Calculated properties

[MS-PBEl] Cs2AgPbCl6 (I4/m), neutral silver antisite on the chlorine site (Ag_Cl), calculated in a cell of 40 atoms: density of states within about 0.4 eV of the Fermi energy = 0.155 states/eV per atom
[DFT (r2SCAN)] IrPt7Ni2 (Cm): total magnetic moment per atom = 0.29 μ_B/atom
[AM05] WB2 (R-3m), neutral oxygen interstitial defect (O_i), 36-atom simulation cell, B-rich chemical potentials (remark: doubtful: it includes the strain energy of another functional's geometry): E_form = 1.12 eV
[r2SCAN+D3(BJ)] ZrPtSe2Te2 (P-3m1), neutral tellurium vacancy (V_Te), 24 atoms per supercell, pure elements as reference: E_form = 1.70 eV
[DFT (r2SCAN)] In7P4As3 (P1), phosphorus-site silicon (Si_P) (site 4 of 4), site fraction 1/8: calculated largest energy gap near the Fermi level = 0.527 eV, calculated gap between the highest occupied and lowest unoccupied levels = 0.000 eV
[v2-sregTM] TaZrS4 (P2/m): density of states within about 0.4 eV of the Fermi energy = 0.391 states/eV per atom
[hybrid DFT (HSE06)] Ba2Bi2S5(110) (C2/m), 9.7-Å-thick slab: VBM depth below vacuum = 4.20 eV
[WC] Ca3N2(10-11) (P-3m1), 8.9-Å-thick slab: VBM depth below vacuum = 1.68 eV
[DFT (LDA)] Ge2SnF8 (C2/m), H substituting for F (site 3 of 3), 1 in 24 (remark: doubtful: it includes the strain energy of another functional's geometry): substitution energy = 3.34 eV
[HLE16] CuI2O6 (P21), F substituting for O (site 3 of 6), 1 in 24: net spin magnetisation per cell = 2.996 μB, largest local spin magnetic moment μ_spin = 0.458 μB
[r2SCAN+D4] GaAlNAs(100) (Pmn2_1), 3.5-Å-thick slab: E_vac − E_CBM = 3.38 eV
[hybrid DFT (HSE06)] Lu2O2Se (P6_3/mmc): calculated E_g (direct) = 2.950 eV
[DFT (PBEsol)] Zr6NO (P-31c), neutral N vacancy, 32-atom cell: density of states within about 0.4 eV of the Fermi energy = 0.721 states/eV per atom
[DFT (r2SCAN)] Co5Cu (Pm): V/N = 10.8 Å³/atom
[HISS] SiSe (Cmc2_1), free-standing 2D crystal, 2 monolayers: calculated VBM–CBM gap = 1.45 eV
[DFT (PBEsol)] RuO2(001) (C2/m), 10.8-Å-thick slab: density of states within about 0.2 eV of the Fermi energy = 0.608 states/eV per atom
[DFT (PBEsol)] Ni4Cu (C2/m) (remark: doubtful: it relaxed to a cell whose proportions differ from the given one's by over 8%): bulk modulus B_0 = 217 GPa
[DFT (r2SCAN)] ZrS2I2, iodine-site bromine (Br_I) in a sheet, site fraction 1/12: E_vac − E_CBM = 4.59 eV
[r2SCAN-L] SrMg4AgZn2 (R-3m), silver-site cadmium (Cd_Ag), 14.3% Cd-doped: density of states within about 0.4 eV of the Fermi energy = 0.441 states/eV per atom
[hybrid DFT (HSE06)] SrMgAl2Si2 (P-3m1) (remark: doubtful: it includes the strain energy of another functional's geometry): heat of formation = -0.22 eV atom⁻¹
[MACE-MPA-0 (machine-learned potential)] BaPdP (P6_3/mmc): heat of formation = -0.94 eV atom⁻¹
[PBEsol+D3(BJ)] Sb2Se2Te (R3m), selenium-site arsenic (As_Se) (6-fold site), site fraction 1/14 (remark: doubtful: it includes the strain energy of another functional's geometry): substitution energy = 0.97 eV
[DFT (r2SCAN)] Ru3CoNi2Al6 (I4/mmm), neutral cobalt antisite on the ruthenium site (Co_Ru) (site 2 of 2), calculated in a cell of 24 atoms: density of states within about 0.4 eV of the Fermi energy = 0.308 states/eV per atom
[DFT (r2SCAN)] Cu2CdSiS4 (Pmn21), Rh substituting for Cd, 1 in 4: net spin magnetisation per cell = 1 μB, largest local spin magnetic moment μ_spin = 0.679 μB